Computed values

Compound & Symmetry & Theory & Remark & Energy of mixing from Y8C3N and Lu8C3N in the R-3m structure [meV/atom] \\
\hline
Y4Lu4C3N & C2/m & HSE12s & doubtful: it includes the strain energy of another functional's geometry & -1.109 \\